DFT results

pristine copper (111) substrate, surface Cu atom (bonded to 9 Cu, and to In of the adsorbate; level with the adsorbate-free surface's top heavy atom; one of 3 alike) beside reacted InCl3 (split into ClIn (on Cu) and 2 × Cl (on Cu)), coverage 1.14 per nm² / r2SCAN on r2SCAN+rVV10 geometries (remark: other products may be lower) / Cu Bader charge (ground state): -0.10 e / net Bader charge of the core-ionized copper atom, core-hole charge included: 0.40 e / highest minus lowest initial-state Cu 2p3/2 core-level shift (CLS) among like atoms: 0.11 eV